Simulation summary

Formula; Symmetry; Case; Functional; Remark; Result
bilayer of a-Al2O3 on top of a-InGaZn4O7; -; "O atom (bonded to 1 H at 0.98 Å and 2 Al at 1.82 to 1.91 Å; bonded to the added H; 1.8 Å into the amorphous Al2O3 from the interface) at an O vacancy with added 2 H (charge +4; 1.6 Å into the amorphous Al2O3 from the interface) in a stack"; r2SCAN ΔSCF on HSE06 geometries; "atoms' shifts narrowly missed their lab check; one small model of the interface; includes a wider rearrangement of the stack; atoms move off their sites; the passivant doesn't stay bonded at the defect"; core-level O 1s binding-energy shift (relative to the mean line inside the amorphous Al2O3 without the defect) 3.16 eV
bilayer of a-HfO2 on top of a-In3GaZn2O8; -; "O atom (bonded to 1 Zn at 1.98 Å, 1 Hf at 2.01 Å and 1 In at 2.11 Å; 6.5 Å from the defect's centre; 0.7 Å into the amorphous In3GaZn2O8 from the interface) at an O vacancy with added 2 H (charge +4; 0.3 Å into the amorphous In3GaZn2O8 from the interface) in a stack"; HSE06 ΔSCF; "atoms' shifts narrowly missed their lab check; one small model of the interface; includes a wider rearrangement of the stack; the passivant doesn't stay bonded at the defect"; core-level O 1s binding-energy shift (relative to the mean line inside the amorphous In3GaZn2O8 without the defect) 0.42 eV
In-Ga-Zn oxide (amorphous, 1:2:1 metal atomic ratio); -; "O atom (neighbours Ga at 1.87 Å (which has 4 O), Zn at 2.08 Å (4 O), In at 2.18 Å (6 O), In at 2.40 Å (6 O); 2.6 Å from the defect) at an O vacancy (charge +2; the missing O was bonded to 1 In and 2 Ga; nearest metals In at 2.4 Å, Ga at 2.4 Å, Zn at 2.7 Å, Zn at 2.8 Å and Zn at 3.0 Å)"; HSE06 ΔSCF on r2SCAN geometries; "not checked against measurements; a learned potential made the glass; without the cell's charged background, about 0.2 eV higher per unit of positive charge"; core-level O 1s binding-energy shift (relative to its element's mean in the defect-free film) 0.05 eV
a-InGaZnO4 at a low density of 5.53 g/cm³; -; "O atom (neighbours Ga at 1.82 Å (which has 4 O), Zn at 1.91 Å (3 O), Zn at 2.04 Å (5 O); 3.03 Å from the defect) at an O vacancy holding one H (charge -1; as H on metal; the missing O was bonded to 3 In and 1 Zn; nearest metals Zn at 2.1 Å, In at 2.3 Å, In at 2.5 Å, In at 2.5 Å and In at 2.8 Å)"; r2SCAN ΔSCF; "not checked against measurements; a learned potential made the glass; it may ionize in a larger cell; metals trap two of the electrons, and in HSE06 such forms are almost never as stable as charge +1; without the cell's charged background, about 0.2 eV higher per unit of positive charge"; core-level O 1s binding-energy shift (relative to its element's mean in the defect-free film) -0.65 eV
glassy Ga2O3; -; O atom (neighbours Ga at 1.90 Å (which has 5 O), Ga at 1.90 Å (5 O), Ga at 1.95 Å (6 O)), no defects, quench #8; HSE06 ΔSCF on r2SCAN geometries; "not checked against measurements; a learned potential made the glass"; core-level O 1s binding-energy shift (relative to its element's mean in the defect-free film) -0.56 eV
bilayer of a-ZrO2 on top of a-Al2O3; -; "O atom (bonded to 3 Zr at 2.06 to 2.29 Å; 3.2 Å from the defect's centre; 5.8 Å into the amorphous ZrO2 from the other interface) at an O vacancy (charge +1; spin moment 1 μB; 5.7 Å into the amorphous ZrO2 from the interface) in a stack"; HSE06 ΔSCF; "atoms' shifts narrowly missed their lab check; one small model of the interface; the mean of any spin-split line"; core-level O 1s binding-energy shift (relative to the mean line inside the amorphous ZrO2 without the defect) -0.02 eV
In-Ga-Zn oxide (amorphous, 1:3:6 metal atomic ratio); -; "O atom (neighbours Ga at 1.84 Å (which has 4 O), Zn at 1.93 Å (4 O), In at 2.21 Å (6 O); 3.0 Å from the defect) at an O vacancy (charge +2; the missing O was bonded to 1 Ga and 3 Zn; nearest metals Zn at 2.0 Å, Zn at 2.0 Å, Ga at 2.2 Å, Zn at 2.8 Å and Ga at 3.0 Å)"; LAK ΔSCF on r2SCAN geometries; "not checked against measurements; a learned potential made the glass; includes a lasting rearrangement of the glass; without the cell's charged background, about 0.2 eV higher per unit of positive charge"; core-level O 1s binding-energy shift (relative to its element's mean in the defect-free film) -0.43 eV
amorphous In-Ga-O with In:Ga = 1:2; -; "O atom (of a hydroxyl; neighbours Ga at 1.91 Å (which has 5 O), Ga at 2.07 Å (5 O), In at 2.31 Å (6 O); H at 1.003 Å; 1.0 Å from the defect) at interstitial H (charge +1; as a hydroxyl; nearest metals Ga at 2.3 Å, Ga at 2.5 Å, Ga at 2.6 Å, In at 2.8 Å and In at 2.9 Å)"; LAK ΔSCF on r2SCAN geometries; "a learned potential made the glass; without the cell's charged background, about 0.2 eV higher per unit of positive charge"; core-level O 1s binding-energy shift (relative to its element's mean in the defect-free film) 1.74 eV
amorphous Al2O3 sandwiched between Mo(110) electrodes with 6.2 additional O atoms/nm²; -; "O atom (bonded to 3 Al at 1.76 to 2.01 Å; 3.5 Å from the defect's centre; 3.5 Å into the amorphous Al2O3 from the electrode's outer plane) at La on Al's site (2.4 Å into the amorphous Al2O3 from the electrode's outer plane) in a stack"; r2SCAN ΔSCF; "atoms' shifts narrowly missed their lab check; one small model of the interface; the stack has a lower, rebuilt form"; core-level O 1s binding-energy shift (relative to the same atom without the defect) -0.38 eV
hexagonal lanthanum oxide; P-3m1, no. 164; defect pair of Al incorporated on the La sublattice and H in an interstitial position (Al_La–H_i), charge -1, atom: O with 5 La at 2.41 to 2.87 Å, 3.6 Å from the defect; HSE06 ΔSCF on r2SCAN geometries; such values missed their lab check; "core-level O 1s binding-energy shift (relative to the same site in the perfect crystal) -0.39 eV; core-level O 1s binding-energy shift (relative to the mean over O's sites in the perfect crystal) -0.65 eV"
bare, unpassivated (110) In0.5Ga0.5As; -; O atom (bonded to Ru, and to 2 In of the surface) of intact adsorbed RuO4, areal coverage of 0.69 per square nanometer; PBEsol ΔSCF on r2SCAN+rVV10 geometries; "not checked against measurements; the alloy is an ordered stand-in; a bond of the surface opens; less sure, as electrons probably drifted into a level that the hole pulls down"; core-level O 1s binding-energy shift (relative to O bonded to Ru in gaseous RuO4) -4.53 eV
α-cristobalite SiO2(101) with 4.9 Si-H per nm²; -; "O atom (in C2H5O2; bonded to H and C; donating an H bond to O) of reacted acetic acid (turned into C2H5O2 (with H from the slab, on Si)), coverage 0.61 per nm²"; r2SCAN ΔSCF on r2SCAN+rVV10 geometries; "not checked against measurements; other products may be lower"; "core-level O 1s binding-energy shift (relative to O bonded to H and C in gaseous AcOH) -1.75 eV; initial-state part of the O 1s shift (relative to O bonded to H and C in gaseous AcOH) -0.78 eV; final-state (screening) part of the O 1s shift (relative to O bonded to H and C in gaseous AcOH) -0.97 eV"